Simulation summary

1. Ga2 S1 Se3 Zn1 (space group P1, triclinic): PET-OMat-S+D3(BJ) (machine-learned potential) G_VRH 28.06 GPa, E_Hill 69.48 GPa, νH 0.238, polycrystalline P-wave velocity 4.083 km s⁻¹, isotropic aggregate VS 2.394 km s⁻¹, elastic Debye temperature θD 278.1 K